At the r2SCAN+U level, trigonal CaNiTeO<sub>6</sub> [P312] shows a shear modulus of 62 GPa and a Young's modulus E of 158 GPa.

At the r2SCAN+rVV10 level, the (114) facet of tetragonal ordered PtSe<sub>0.25</sub>S<sub>0.75</sub> [P-4m2] shows a surface energy per unit area of 1.2 J m⁻².

At the DFT-PBEsol level, the (201) facet of FeSi-type CrGe shows a surface energy per unit area of 1.8 J m⁻².

According to DFT-r2SCAN, Sc2Rh5SiB2 [P4/mbm] has a calculated energy gap of 0.0 eV.